OH⁻-mediated Al–O bond scission in the Al2O3 model cluster Al(OH)2(H2O)-OAl(OH)2(H2O) in water (3 additional explicit water molecules, 1 M etchant, hydrolysis) was studied in LC-ωPBE-D3(BJ)/SMD//B3LYP-D4 (remark: this method missed its lab check; the metal has fewer neighbors than in many solids, so may react far more easily than its film; the metal may hold too few waters; ωB97M-V's barriers on metals are below measured ones; forms with a further bridge, which can be much lower, were left out), where its Gibbs free energy of activation ΔG‡ at 25 °C for the greatest climb from the reactants or any previously reached minimum equals 28.5 kJ/mol and its per-bond log10 TST rate (rate in s⁻¹) for 1 M etchant at T = 25 °C equals 7.8.
Within transition-state theory on r2SCAN+rVV10, the reaction [C4H9S]* + Hf(MeCp)2Me(OMe) → Me* + [C4H9S]Hf(MeCp)2(OMe) (Hf(MeCp)2Me(OMe) = methoxo(methyl)bis(methylcyclopentadienyl)hafnium) at a full inhibitor layer of butanethiol (bound by BuSH + OH* → C4H9S* + H2O; 3.3 per nm²), less one molecule per cell, on a-HfO2 (6.7 OH/nm²) (supercell area 1.19 nm², p_gas = 10 Pa) (remark: not checked against measurements; one patch of a glass that a learned potential made; with estimated vibrations) is found to have a log10 of the net rate per site in s⁻¹ at 150 °C, ignoring competing reactions of -14.6, a log10 of the net rate per site in s⁻¹ at 250 °C, ignoring competing reactions of -11.1 and a log10 of the net rate per site in s⁻¹ at 350 °C, ignoring competing reactions of -9.2.